Calculated properties

crystal	symmetry	case	theory	result
YMg2Ga2	P4/mmm, no. 123	-	DFT (r2SCAN)	average volume per atom 21.3 Å³/atom
Y2SnTe (110) surface	P4/mmm, no. 123	-	r2SCAN+rVV10	surface energy σ 0.73 J/m2
Zr2ON2	C2/m, no. 12	Rh_Zr defect	DFT (r2SCAN)	full width at half maximum of the defect emission at 300 K 0.48 eV; Huang–Rhys parameter S of the defect center 9.6
ScAu2Ga (110) surface	Fm-3m, no. 225	-	DFT (r2SCAN)	work function φ 4.22 eV